First-principles data

When La on Hf's site next to Nb on Hf's site in monoclinic HfO2 in P21/c (charge -1, spin 1/2, about C1 symmetry, nucleus: O with 1 Nb at 2.04 Å and 2 Hf at 2.07 to 2.12 Å, 2.04 Å from the atom with the most spin) is calculated with PBEsol on HSE06 geometries (remark: the sign means little, as η is near 1), the C_Q(¹⁷O) is 1.49 MHz.
We ran r2SCAN on HSE06 geometries on Pb on Zr's site in monoclinic ZrO2 in P21/c (charge +1, spin 1/2, about C1 symmetry, nucleus: O with 3 Zr at 2.06 to 2.14 Å, 4.94 Å from the atom with the most spin) and found that its C_Q(¹⁷O) is 0.79 MHz and its net unpaired spin inside the atomic Voronoi polyhedron is 0.034 electrons.
We ran r2SCAN on HSE06 geometries on a vanadium atom occupying a Mg lattice site in B1 magnesium monoxide (charge +2, spin 1/2, about D4h symmetry, nucleus: O with 1 V at 1.99 Å and 5 Mg at 2.13 to 2.27 Å, 1.99 Å from the atom with the most spin, mean of 4 alike) and found that its C_Q(¹⁷O) is -2.00 MHz and its net unpaired spin inside the atomic Voronoi polyhedron is 0.024 electrons.
When the Ge_{Al}–F_{O} center in sapphire (aluminum(III) oxide) (charge +1, spin 1/2, about C1 symmetry, nucleus: O with 1 Ge at 1.88 Å and 3 Al at 1.89 to 2.05 Å, 1.88 Å from the atom with the most spin) is calculated with DD-PBE0 on HSE06 geometries (remark: this charge is never the stable one; the sign means little, as η is near 1), the C_Q(¹⁷O) is 3.05 MHz.